formula, case, method, remark, E_des of the etch product [eV]
Cl-terminated m-HfO₂(1̄11) (9.2 Cl nm⁻²), "reaction Hf(OiPr)2* + 2 Cl* → Hf vacancy + HfCl2(OiPr)2(g) at a top Hf atom (originally bonded to 4 O and 3 Cl), 1.31 nm² cell", rev-vdW-DF2//r²SCAN+rVV10, not checked against measurements; includes the strain of a crowded layer; may include a rearrangement of the surface, 1.69
6-coordinate surface site on α-AlF₃(011̄2), "reaction Al(OiPr)2* + F* → Al vacancy + AlF(OiPr)2(g) at a top Al atom (originally bonded to 6 F), 1.92 nm² cell", rev-vdW-DF2//r²SCAN+rVV10, not checked against measurements; a state may be metastable, 5.32
MnCl₂(101̄4) surface, "reaction Mn(CH3CN)* + 2 Cl* → Mn vacancy + MnCl2(CH3CN)(g) at a top Mn atom (originally bonded to 5 Cl), 1.58 nm² cell", HSE06-D3(BJ)//r²SCAN+rVV10, not checked against measurements, 2.99
CoCl2(10-14) with one added CoCl2 unit, "reaction CoI* + Cl* → CoClI(g) at the added Co atom (originally bonded to 4 Cl), 1.49 nm² cell", HSE06-D3(BJ)//r²SCAN+rVV10, not checked against measurements, 1.41